Calculated properties

formula & case & method & remark & result \\
\hline
In-site-doped InGaZnO$_4$ (R3m, Ge/(Ge + In) = 6.25 at.%, N_Ge = 7.7×10²⁰ cm⁻³) & undoped r2SCAN cell shape and volume, crystal with Ga layers distinct from Zn layers, periodically placed neutral dopants & r²SCAN & not checked against measurements & mean linear lattice strain if the cell were freed -0.122 %; lattice strain along c if the cell were freed 0.139 %; lattice strain perpendicular to c if the cell were freed -0.253 %; linear lattice strain per dopant density -1.59 Å³; theoretical change in the band gap from the dopants' lattice strain alone 0.008 eV \\
3C-SiC (F-43m) with B on 1.56% of the C sites (7.6×10²⁰ cm⁻³) & periodic array of neutral dopants, at the undoped r2SCAN lattice & r²SCAN & not checked against measurements & mean linear lattice strain if the cell were freed 0.123 %; linear lattice strain per dopant density 1.63 Å³; theoretical change in the band gap from the dopants' lattice strain alone 0.002 eV \\
fluorine-doped In$_2$O$_3$ (Ia-3) containing 9.5×10²⁰ cm⁻³ of substitutional F_O (2.08% of that sublattice) & neutral dopants in a periodic supercell, undoped r2SCAN lattice parameters & r²SCAN & not checked against measurements & mean linear lattice strain if the cell were freed 0.221 %; linear lattice strain per dopant density 2.31 Å³; theoretical change in the band gap from the dopants' lattice strain alone -0.038 eV \\
β-Ga$_2$O$_3$ (space group C2/m) doped with 3.2×10²¹ cm⁻³ Sc (8.33% substitution on the Ga sublattice) & periodic array of neutral dopants, site beside 6 O, at the undoped r2SCAN lattice & r²SCAN & not checked against measurements & mean linear lattice strain if the cell were freed 0.664 %; lattice strain along a if the cell were freed 0.786 %; lattice strain along b if the cell were freed 0.759 %; lattice strain normal to a and b if the cell were freed 0.447 %; linear lattice strain per dopant density 2.09 Å³; theoretical change in the band gap from the dopants' lattice strain alone -0.157 eV \\